Crystal	Space group	Functional	Result
Na2CuMnO4	P2/m	r2SCAN+U shifted to the HSE06 gap	static index of refraction (electronic only) 2.16; high-frequency dielectric constant 4.66; index of refraction at 589 nm 2.54; static electronic birefringence 0.660; optical anisotropy Δn (589 nm) 0.739; threshold energy for direct absorption of 1 per micrometer 2.01 eV
FePbIO6	P312, no. 149	r2SCAN shifted to the HSE06 gap	static index of refraction (electronic only) 2.07; high-frequency dielectric constant 4.27; index of refraction at 589 nm 2.14; static electronic birefringence 0.042; optical anisotropy Δn (589 nm) 0.046; Abbe coefficient 17